DFT results

When the Pb_Sn defect (site 4 of 4) in monoclinic Ag9Cu3Sn4 [Pm, monoclinic] (site fraction 1/8) is calculated with HSE06 (remark: doubtful: it includes the strain energy of another functional's geometry), the substitutional energy is 0.32 eV.
When the Ge_Sn defect (site 2 of 3) in orthorhombic MgLa2Sn8 [Cmmm, orthorhombic] (site fraction 1/24) is calculated with PBEsol, the substitutional energy is 0.29 eV.